{"compound": "monoclinic HfO2", "system": "tungsten in an interstitial position, most stable geometry for each charge state", "method": "r²SCAN", "remark": "not checked against measurements", "ΔV_rel (q = +2, EF = EV) [Å^3]": 13.9, "relaxation volume in charge state +2 with the Fermi level at the conduction band minimum [Å^3]": 15.7, "dE_f/dε_∥ ((001) biaxial strain, tension positive, charge state +2, EF = E_VBM) [meV/%]": -156, "dE_f/dε (uniaxial stress ∥ [100], tensile ε > 0, q = +2, EF = E_VBM) [meV/%]": -21}
{"compound": "wurtzite GaN", "system": "manganese atom occupying a gallium lattice site adjacent to a gallium vacancy, most stable geometry for each charge state", "method": "HSE06", "remark": "the spin is unsure; not checked against measurements", "relaxation volume of the defect with charge 0 [Å^3]": 3.1, "strain derivative of the formation energy in charge state 0 under tensile biaxial strain in the (001) plane [meV/%]": -109, "rate of change of the formation energy with uniaxial-stress tensile strain along [100], q = 0, lowest value over orientations [meV/%]": -47, "strain derivative of the defect formation energy for uniaxial stress along [100] (tensile strain positive), charge state 0, maximum over defect orientations [meV/%]": -32}